Computed values

r2SCAN predicts that Sc2TeO6 (space group P4_2/mnm) has a net magnetic moment μ of 0.00 μB per atom.

r2SCANh predicts that ThWO5 (space group P-1) has a net magnetic moment μ of 0.00 μB per atom.